[r²SCAN] underdense amorphous InGaZnO₄ of density 5.53 g/cm³, O atom (bonded to 1 In and 2 Zn; 1.56 Å from the defect) at interstitial H (charge -1; as a hydroxyl; nearest metals Ga at 2.4 Å, Ga at 2.5 Å, Zn at 2.5 Å, Zn at 2.7 Å and In at 2.9 Å) (remark: not checked against measurements; a learned potential made the glass; metals trap two of the electrons, and in HSE06 such forms are almost never as stable as charge +1; includes a lasting rearrangement of the glass; without the cell's charged background, about 0.2 eV higher per unit of positive charge; with the core hole its sign may differ): initial-state O 1s core-level shift (CLS) from the mean O binding energy in the defect-free film = -0.15 eV, initial-state contribution to the O 1s binding energy shift, referenced to the same atom with no defect present = 0.97 eV